Calculated properties

## SnAl8Sr9Si18 in C2/m, small pair separation
SOGGA11 results
remark: doubtful: it includes the strain energy of another functional's geometry
pair association energy (negative favors association): 0.031 eV

## Ga11CdSc4 in P4/mmm, intermediate pair
HSEsol results
remark: doubtful: it includes the strain energy of another functional's geometry
pair association energy (negative favors association): 0.028 eV

## Zn3La3Mg6AsP8 in P-62m, intermediate pair
optB88-vdW results
remark: doubtful: it includes the strain energy of another functional's geometry
pair association energy (negative favors association): -0.001 eV

## In7GeN6As2 in P1, intermediate pair
HSE03 results
remark: doubtful: it includes the strain energy of another functional's geometry
pair association energy (negative favors association): 0.164 eV

## Ni2CoFe5 in P1, small pair separation
HSEsol results
remark: doubtful: it includes the strain energy of another functional's geometry
pair association energy (negative favors association): 0.367 eV

## LuSr5O12 in P1, intermediate pair
SevenNet-l3i5 (machine-learned potential) results
remark: doubtful: the cells may differ in a second way, such as a distortion that only some of them made, so their differences needn't come from the stated change
pair association energy (negative favors association): -0.572 eV

## ZnCuCd5STe6 in P1, pair in the far arrangement
mBEEF results
remark: doubtful: it includes the strain energy of another functional's geometry
pair association energy (negative favors association): -0.151 eV

## Ga8PGeAs5Sb in P1, pair in the far arrangement
r2SCAN meta-GGA results
remark: doubtful: the reference from which the result counts may be unsound
pair association energy (negative favors association): -0.197 eV